Calculated properties

| formula | symmetry | case | functional | average displacement of first-nearest-neighbor atoms away from the defect site [angstrom] | largest host-atom relaxation distance [angstrom] |
|---|---|---|---|---|---|
| NaSr4B3N6 | Im-3m, cubic | neutral Sr vacancy (VSr), 28 atoms per supercell | DFT (r2SCAN) | 0.221 | 0.221 |
| In5Al3PSb7 | Pm | neutral In vacancy (site 5 of 5), 32-atom cell | DFT (r2SCAN) | -0.370 | 0.414 |
| HgZn6Te7 | P1 | neutral Te vacancy (site 5 of 7), 28-atom cell | DFT (r2SCAN) | -0.078 | 1.253 |
| TiAgAl2 | I-4m2, tetragonal | neutral Al-on-Ag antisite (AlAg), 36 atoms per supercell | DFT (r2SCAN) | -0.012 | 0.047 |
| TaNb5As2P4 | P1, triclinic | neutral As-on-Nb antisite (AsNb) (site 5 of 5), 48 atoms per supercell | DFT (r2SCAN) | 0.051 | 0.158 |
| Ba3MnGe2O8 | P-3m1, trigonal | neutral Mn-on-Ge antisite (MnGe), 28 atoms per supercell | DFT (r2SCAN) | 0.072 | 0.127 |
| Sc2Ag3 | I4/mmm, tetragonal | neutral Sc-on-Ag antisite (ScAg) (next to 6 Ag and 8 Sc), 25 atoms per supercell | DFT (r2SCAN) | -0.017 | 0.182 |
| SnGeSe4 | Pc, monoclinic | neutral Se vacancy (VSe) (site 3 of 4), 36 atoms per supercell | hybrid DFT (HSE06) | -0.391 | 0.622 |
| HfZr6N7 | C2/m, monoclinic | neutral Hf-on-Zr antisite (HfZr) (site 3 of 3), 28 atoms per supercell | DFT (r2SCAN) | -0.039 | 0.043 |
| AgAuSn | F-43m, cubic | neutral Au-on-Sn antisite (AuSn), 24 atoms per supercell | DFT (r2SCAN) | 0.042 | 0.088 |
| BaSc2HfO6 | Pmc21, orthorhombic | neutral Sc-on-Ba antisite (ScBa), 40 atoms per supercell | DFT (r2SCAN) | -0.415 | 0.722 |
| La2BiTe | I41/amd | neutral Bi-on-Te antisite, 32-atom cell | DFT (r2SCAN) | -0.013 | 0.015 |
| Sc3Cd2InO8 | Cm, monoclinic | neutral O vacancy (VO) (site 8 of 8), 28 atoms per supercell | DFT (r2SCAN) | -0.151 | 0.324 |
| CaPd2Au10 | P-1, triclinic | neutral Au vacancy (VAu) (10-fold site), 26 atoms per supercell | DFT (r2SCAN) | -0.098 | 0.189 |
| vacancy-ordered double perovskite Cs2TeCl6 | Fm-3m | neutral Cl vacancy, 36-atom cell | DFT (r2SCAN) | -0.239 | 0.239 |
| K2As3 | Fmmm, orthorhombic | neutral K vacancy (VK) (8-fold site), 30 atoms per supercell | DFT (r2SCAN) | 0.033 | 0.198 |
| LaZrAs | P4/nmm, tetragonal | neutral Zr vacancy (VZr), 24 atoms per supercell | DFT (r2SCAN) | -0.048 | 0.248 |
| Ta5NbRh2 | P-4m2, tetragonal | neutral Rh vacancy (VRh), 32 atoms per supercell | DFT (r2SCAN) | -0.002 | 0.020 |
| HfTa3N6 | P21/m, monoclinic | neutral Ta vacancy (VTa) (site 1 of 3), 40 atoms per supercell | DFT (r2SCAN) | 0.140 | 0.194 |
| Ti3TaRu4 | P4/mmm, tetragonal | neutral Ta vacancy (VTa), 32 atoms per supercell | DFT (r2SCAN) | -0.014 | 0.107 |
| Ti5TaC5 | P-1, triclinic | neutral C vacancy (VC) (site 3 of 3), 33 atoms per supercell | DFT (r2SCAN) | 0.088 | 0.101 |
| La2Pt3InSi4 | P-4m2, tetragonal | neutral La vacancy (VLa), 30 atoms per supercell | DFT (r2SCAN) | -0.026 | 0.140 |
| MgLaCuZn | F-43m, cubic | neutral Mg vacancy (VMg), 32 atoms per supercell | DFT (r2SCAN) | 0.142 | 0.179 |
| WNi14Ga | P4/mmm, tetragonal | neutral Ni vacancy (VNi) (site 3 of 5), 32 atoms per supercell | DFT (r2SCAN) | -0.018 | 0.028 |